First-principles data

When a surface O atom (bonded to Si, and to O of the adsorbate; 1.5 Å below the adsorbate-free surface's top heavy atom) beside adsorbed atomic O on amorphous SiO₂ bearing 4.1 silicon-bound CH₃ groups per square nanometer (areal coverage of 0.69 per square nanometer) is calculated with r2SCAN ΔSCF on r2SCAN+rVV10 geometries (remark: its lab check passed, but had no case like this; one small patch, and a learned potential made the glass; at best metastable, as a reacted form is lower; a bond of the surface opens; less sure, as electrons probably drifted into a level that the hole pulls down), the O 1s XPS binding energy referred to the vacuum level of the surface before adsorption and calibrated to a single measured peak is 538.07 eV, the ΔEB(O 1s) relative to the substrate line is 0.74 eV and the final-state contribution to the O 1s core-level shift relative to the substrate peak is -0.42 eV. When an O atom (bonded to 4 In at 2.09 to 2.31 Å) in amorphous In-Ga oxide (In:Ga = 1:1) (defect-free, quenched sample 3) is calculated with r2SCAN (remark: such values missed their lab check; a learned potential made the glass; the sign means little, as η is near 1), the ¹⁷O QCC (C_Q) is 3.07 MHz and the asymmetry parameter η of the electric field gradient tensor is 0.93. When zinc blende Al0.75Sc0.25N with Mg on 4.17% of the cation sites and O on 4.17% of the anion sites (stress-free, one quasi-random Al34Sc12Mg2N46O2 cell) is calculated with r2SCAN+rVV10, the Q_Bader(Al), mean is 2.48 e, the Q_Bader(Sc), mean is 1.87 e, the Q_Bader(Mg), mean is 1.69 e, the Q_Bader(N), mean is -2.33 e and the Q_Bader(O), mean is -1.59 e. When substitutional defect B_S in an unsupported 1T-HfS₂ sheet one monolayer thick is calculated with dielectric-dependent range-separated hybrid r2SCAN (remark: a shallow level, mostly set by the cell's size; depends on the cell's size; such values missed their lab check), the transition level ε(1+/0) measured from the VBM is 2.33 eV, the donor ionization energy (1+/0) is 0.73 eV and the defect level ε(+1/0) with respect to the vacuum level is -5.17 eV.